Compound & Space group & System & Functional & Remark & Result \\
\hline
tetragonal barium calcium bismuth oxide (Ba2Ca3Bi2O2) & No. 115 & - & r²SCAN & - & electron band mass 0.21 m₀ \\
trigonal Pd-Au-In compound PdAuIn2 & No. 164 & +3% biaxial strain in the (0001) plane, other dimensions held & DFT-LDA & - & calculated VBM–CBM gap 0.00 eV \\
Ga3PO7 & R3m & - & r2SCAN+D4 & - & static k value 8.8 \\
monoclinic V6C3N2 & No. 12 & on the lattice of Ti6C3N2 & PBEsol+DMFT & - & maximum PM-phase persistent d-shell moment 0.238 μB; largest equal-time local magnetic moment of any d shell 1.803 μB; effective mass enhancement 1.309 \\
tetragonal Ca4AsSe2Cl & No. 139 & - & HSE & - & calculated smallest direct gap 2.317 eV \\
cubic SrPbFeNbO6 & No. 216 & - & HSE & not the ground state & formation energy from the elements -2.28 eV/atom \\
In2N & P63mc & - & mBEEF & - & mean density of states in a window of roughly ±0.2 eV centred on E_F 0.213 states/eV per atom \\
orthorhombic PdP2O6 & No. 53 & -1.5% uniaxial strain along [100] & HSE & without LO-TO splitting & highest optical phonon frequency at Γ 1235 cm^-1 \\